DFT results

At the LDA level, an R-type WSe2 homobilayer with AbA BcB stacking (at +4% biaxial strain, sites lettered from the bottom, anions in capitals) (remark: not checked against measurements) shows an interlayer spacing between the facing atomic planes of 2.997 Å, an electrostatic potential step (vacuum above minus below) of -86.4 mV, an interlayer shear mode of rigid layers of 17.5 cm-1, an interlayer breathing mode of rigid layers of 27.3 cm-1, a splitting of the top two valence bands at K of 100 meV and a mean electrostatic potential at the upper layer's atoms minus the lower's of -85.4 mV. At the rev-vdW-DF2 level, an antiparallel bilayer of PtSe2 in AbC AcB stacking (at -2% biaxial strain, sites lettered from the bottom, anions in capitals) (remark: not checked against measurements; sensitive to the choice of valence shells) shows an interlayer spacing between the facing atomic planes of 2.884 Å. At the rev-vdW-DF2 level, monolayer CdBr2 on monolayer InSe (parallel, AbbA BcA stacking) (sites lettered from the bottom, anions in capitals, strained to a common lattice) (remark: not checked against measurements; sensitive to the choice of valence shells) shows an interlayer spacing between the facing atomic planes of 3.117 Å. At the rev-vdW-DF2 level, an antiparallel bilayer of HfSe2 in AbC AcB stacking (under a vertical pressure of 8 GPa, sites lettered from the bottom, anions in capitals) (remark: not checked against measurements; sensitive to the choice of valence shells) shows an interlayer spacing between the facing atomic planes of 2.568 Å. At the r²SCAN+rVV10 level, monolayer PtS2 on monolayer GaS (parallel, AbbA BcA stacking) (sites lettered from the bottom, anions in capitals, strained to a common lattice) (remark: not checked against measurements) shows an interlayer spacing between the facing atomic planes of 3.060 Å, an electrostatic potential step (vacuum above minus below) of -195.7 mV, an interlayer shear mode of rigid layers of 17.7 cm-1, an interlayer breathing mode of rigid layers of 28.9 cm-1 and an electron transfer from the lower layer to the upper of 5.87 ×10¹² cm⁻². According to optB86b-vdW, bilayer α-In2Se3 with oppositely polarized layers (tetrahedral sides outward) in AbBcA BaCcB registry (under a vertical pressure of 2 GPa, sites lettered from the bottom, anions in capitals) (remark: not checked against measurements; a layer's own planes slip at some shifts, so it may keep its form only by symmetry; sensitive to the choice of valence shells) has an interlayer spacing between the facing atomic planes of 2.651 Å. According to optB86b-vdW, parallel-stacked bilayer InSe in the AbbA BccB configuration (under a vertical pressure of 0.5 GPa, sites lettered from the bottom, anions in capitals) (remark: not checked against measurements; sensitive to the choice of valence shells) has an interlayer spacing between the facing atomic planes of 2.919 Å. According to rev-vdW-DF2, monolayer HfS2 on monolayer H-MoTe2 in antiparallel AbA BaC stacking (sites lettered from the bottom, anions in capitals, strained to a common lattice) (remark: not checked against measurements; rough, as the gap is nearly or fully closed; sensitive to the choice of valence shells) has an interlayer spacing between the facing atomic planes of 3.255 Å. At the r²SCAN+rVV10 level, a parallel bilayer of BN in Ab Bc stacking (under a vertical pressure of 4 GPa, sites lettered from the bottom, anions in capitals) (remark: not checked against measurements) shows an interlayer spacing between the facing atomic planes of 3.049 Å, an electrostatic potential step (vacuum above minus below) of 210.9 mV, an interlayer shear mode of rigid layers of 51.8 cm-1, an interlayer breathing mode of rigid layers of 134.3 cm-1, a mean electrostatic potential at the upper layer's atoms minus the lower's of 205.4 mV and an electron transfer from the lower layer to the upper of -5.99 ×10¹² cm⁻². According to rev-vdW-DF2, 2L H-MoTe2 (parallel, AbA BcB) (under a vertical pressure of 1 GPa, sites lettered from the bottom, anions in capitals) (remark: not checked against measurements; sensitive to the choice of valence shells) has an interlayer spacing between the facing atomic planes of 3.299 Å. According to r²SCAN+rVV10, a parallel bilayer of ZrS2 on H-MoTe2 in AbA BcA stacking (sites lettered from the bottom, anions in capitals, strained to a common lattice) (remark: not checked against measurements; rough, as the gap is nearly or fully closed) has an interlayer spacing between the facing atomic planes of 3.237 Å, an electrostatic potential step (vacuum above minus below) of -266.4 mV, an interlayer shear mode of rigid layers of 18.0 cm-1, an interlayer breathing mode of rigid layers of 33.6 cm-1 and an electron transfer from the lower layer to the upper of 8.40 ×10¹² cm⁻². At the r²SCAN+rVV10 level, a parallel bilayer of WSi2N4 on MoSi2N4 in AbBcBbA BcCaCcB stacking (sites lettered from the bottom, anions in capitals, strained to a common lattice) (remark: not checked against measurements) shows an interlayer spacing between the facing atomic planes of 2.994 Å, an electrostatic potential step (vacuum above minus below) of 133.1 mV, an interlayer shear mode of rigid layers of 17.1 cm-1, an interlayer breathing mode of rigid layers of 31.3 cm-1 and an electron transfer from the lower layer to the upper of -2.69 ×10¹² cm⁻². According to LDA, an R-type WS2 homobilayer with AbA BcB stacking (at -4% biaxial strain, sites lettered from the bottom, anions in capitals) (remark: not checked against measurements) has an interlayer spacing between the facing atomic planes of 3.005 Å, an electrostatic potential step (vacuum above minus below) of -59.5 mV, an interlayer shear mode of rigid layers of 18.5 cm-1, an interlayer breathing mode of rigid layers of 27.8 cm-1, a splitting of the top two valence bands at K of 68 meV and a mean electrostatic potential at the upper layer's atoms minus the lower's of -56.3 mV. According to LDA, an R-type MoSe2 homobilayer with AbA BcB stacking (at +1% biaxial strain, sites lettered from the bottom, anions in capitals) (remark: not checked against measurements) has an interlayer spacing between the facing atomic planes of 3.013 Å, an electrostatic potential step (vacuum above minus below) of -74.9 mV, an interlayer shear mode of rigid layers of 20.5 cm-1, an interlayer breathing mode of rigid layers of 30.9 cm-1, a splitting of the top two valence bands at K of 83 meV and a mean electrostatic potential at the upper layer's atoms minus the lower's of -71.1 mV. According to rev-vdW-DF2, a 180°-twisted ZrSe2 bilayer with AbC AcB stacking (at -2% biaxial strain, sites lettered from the bottom, anions in capitals) (remark: not checked against measurements; rough, as the gap is nearly or fully closed; sensitive to the choice of valence shells) has an interlayer spacing between the facing atomic planes of 3.064 Å. According to r²SCAN+rVV10, a 180°-twisted HfS2 bilayer with AbC AcB stacking (at -4% biaxial strain, sites lettered from the bottom, anions in capitals) (remark: not checked against measurements) has an interlayer spacing between the facing atomic planes of 3.080 Å, an electrostatic potential step (vacuum above minus below) of 63.9 mV, an interlayer shear mode of rigid layers of 13.3 cm-1, an interlayer breathing mode of rigid layers of 31.1 cm-1, a mean electrostatic potential at the upper layer's atoms minus the lower's of 53.7 mV and an electron transfer from the lower layer to the upper of -1.51 ×10¹² cm⁻². According to optB86b-vdW, an antiparallel SnSe2/ZrSe2 heterobilayer with AbC AcB stacking (SnSe2 on top) (sites lettered from the bottom, anions in capitals, strained to a common lattice) (remark: not checked against measurements; sensitive to the choice of valence shells) has an interlayer spacing between the facing atomic planes of 2.997 Å. According to rev-vdW-DF2, a parallel bilayer of GaSe in AbbA BccB stacking (sites lettered from the bottom, anions in capitals) (remark: not checked against measurements; sensitive to the choice of valence shells) has an interlayer spacing between the facing atomic planes of 3.210 Å. According to rev-vdW-DF2, an R-type MoS2 homobilayer with AbA BcB stacking (sites lettered from the bottom, anions in capitals) (remark: not checked against measurements; sensitive to the choice of valence shells) has an interlayer spacing between the facing atomic planes of 3.021 Å. At the rev-vdW-DF2 level, an α-In2Se3-like In2S3 homobilayer in AbBcA BaCcB registry (bottom layer tetrahedral side down, top layer tetrahedral side up) (sites lettered from the bottom, anions in capitals) (remark: not checked against measurements; a layer's own planes slip at some shifts, so it may keep its form only by symmetry; sensitive to the choice of valence shells) shows an interlayer spacing between the facing atomic planes of 2.893 Å. According to r²SCAN+rVV10, monolayer HfS2 on monolayer GaS (parallel, AbbA BcA stacking) (sites lettered from the bottom, anions in capitals, strained to a common lattice) (remark: not checked against measurements) has an interlayer spacing between the facing atomic planes of 3.109 Å, an electrostatic potential step (vacuum above minus below) of -26.1 mV, an interlayer shear mode of rigid layers of 15.9 cm-1, an interlayer breathing mode of rigid layers of 31.4 cm-1 and an electron transfer from the lower layer to the upper of 0.81 ×10¹² cm⁻². According to rev-vdW-DF2, an antiparallel bilayer of WSi2N4 in AbBcBbA BaAcAaB stacking (sites lettered from the bottom, anions in capitals) (remark: not checked against measurements; sensitive to the choice of valence shells) has an interlayer spacing between the facing atomic planes of 2.893 Å. According to optB86b-vdW, a bilayer of MoSSe (Se-Mo-S from the bottom) on MoSSe (S-Mo-Se from the bottom) in AbA BaB stacking (sites lettered from the bottom, anions in capitals) (remark: not checked against measurements; sensitive to the choice of valence shells) has an interlayer spacing between the facing atomic planes of 3.200 Å. At the LDA level, monolayer PtSe2 on monolayer GaSe (parallel, AbbA BcA stacking) (sites lettered from the bottom, anions in capitals, strained to a common lattice) (remark: not checked against measurements) shows an interlayer spacing between the facing atomic planes of 2.891 Å, an electrostatic potential step (vacuum above minus below) of -290.4 mV, an interlayer shear mode of rigid layers of 17.0 cm-1 and an interlayer breathing mode of rigid layers of 25.8 cm-1.